Calculations on the CGePbSi(11-20) surface [P3m1] (film thickness 5.7 Å) with DFT (LDA) yield an average DOS within approximately ±0.2 eV of the Fermi level of 0.457 states/eV per atom.

Calculations on PdPtSi2 [P2_1/m] with DFT-PBE yield an average DOS within approximately ±0.2 eV of the Fermi level of 0.248 states/eV per atom.

With DFT (r2SCAN), we obtain for the gamma-MoNi3(100) surface (film thickness 4.2 Å) an average DOS within approximately ±0.2 eV of the Fermi level of 0.777 states/eV per atom.

With DFT (LDA), we obtain for AlB4Mg [Immm] an average DOS within approximately ±0.2 eV of the Fermi level of 0.131 states/eV per atom.

Calculations on the FeNi(100) surface [C2] (film thickness 6.0 Å) with DFT-PBEsol yield an average DOS within approximately ±0.2 eV of the Fermi level of 0.989 states/eV per atom and a maximum spin magnetic moment on a single atom of 2.790 μ_B.

Calculations on the Cu4Pt(10-11) surface [R-3m] (film thickness 9.1 Å) with DFT-PBEsol (remark: doubtful: the k-mesh, or the interpolation on it, may be too coarse) yield an average DOS within approximately ±0.2 eV of the Fermi level of 0.404 states/eV per atom.

Calculations on the Fe2Ni9Pt(0001) surface [P-3m1] (film thickness 12.4 Å) with DFT (r2SCAN) yield an average DOS within approximately ±0.2 eV of the Fermi level of 0.696 states/eV per atom, a spin polarization near EF of -46.89 % and a maximum spin magnetic moment on a single atom of 3.338 μ_B.

With DFT-PBE, we obtain for a (001)-cut slab of niobium (roughly 12 Å in thickness, outermost Nb sites occupied by Ti) an average DOS within approximately ±0.2 eV of the Fermi level of 1.310 states/eV per atom.

With DFT-PBE, we obtain for orthorhombic platinum silicide [Pnma] an average DOS within approximately ±0.2 eV of the Fermi level of 0.225 states/eV per atom.

Calculations on the N2WZr(11-20) surface [P-6m2] (film thickness 3.6 Å) with DFT-PBEsol yield an average DOS within approximately ±0.2 eV of the Fermi level of 0.531 states/eV per atom.

With DFT-PBEsol, we obtain for a two-dimensional (2D) nanosheet of HfSe4Ta [P2/m] (2 layers thick) (remark: doubtful) an average DOS within approximately ±0.2 eV of the Fermi level of 0.382 states/eV per atom.

With revPBE, we obtain for the GeNiPtSi(010) surface [Pmc2_1] (film thickness 12.0 Å) an average DOS within approximately ±0.2 eV of the Fermi level of 0.487 states/eV per atom.

With PBE+D3(BJ), we obtain for the (001) surface of CrB-type CaSi [Cmcm] (5.8 Å film) an average DOS within approximately ±0.2 eV of the Fermi level of 1.084 states/eV per atom.

Calculations on a two-dimensional (2D) nanosheet of BCGeV [R3m] (1 layer thick) with DFT (LDA) yield an average DOS within approximately ±0.2 eV of the Fermi level of 0.436 states/eV per atom.

Calculations on the Rh3W(0001) surface [P6_3/mmc] (film thickness 10.8 Å) with DFT (LDA) yield an average DOS within approximately ±0.2 eV of the Fermi level of 1.025 states/eV per atom.

With PBE+D3(BJ), we obtain for the GePb(110) surface [F-43m] (film thickness 11.4 Å) (remark: doubtful) an average DOS within approximately ±0.2 eV of the Fermi level of 0.234 states/eV per atom.

With DFT-PBEsol, we obtain for the Al3NbTi2(10-10) surface [P-3m1] (film thickness 15.6 Å) an average DOS within approximately ±0.2 eV of the Fermi level of 0.784 states/eV per atom.

With DFT-PBEsol, we obtain for a (0001) film of Ti (about 12 Å thick, with Cu for the outermost Ti) (remark: doubtful) an average DOS within approximately ±0.2 eV of the Fermi level of 0.587 states/eV per atom.

With DFT-PBE, we obtain for C5HfTa2V2 [Imm2] an average DOS within approximately ±0.2 eV of the Fermi level of 0.427 states/eV per atom.

Calculations on the oP10-iron tetraboride(010) surface (film thickness 5.3 Å) with DFT (LDA) (remark: doubtful) yield an average DOS within approximately ±0.2 eV of the Fermi level of 0.489 states/eV per atom.

With revPBE+D3(BJ), we obtain for gallium selenide [P6_3/mmc] an average DOS within approximately ±0.2 eV of the Fermi level of 0.298 states/eV per atom.

With optB88-vdW, we obtain for TiNbRu2 [Fm-3m] (remark: doubtful) an average DOS within approximately ±0.2 eV of the Fermi level of 0.857 states/eV per atom.

Calculations on the HfN3TaTi(11-20) surface [P3m1] (film thickness 4.6 Å) with DFT-PBE yield an average DOS within approximately ±0.2 eV of the Fermi level of 0.562 states/eV per atom.

Calculations on the Pb2Pd(101) surface [I4/mcm] (film thickness 9.1 Å) with r2SCAN+SOC (remark: doubtful) yield an average DOS within approximately ±0.2 eV of the Fermi level of 0.534 states/eV per atom.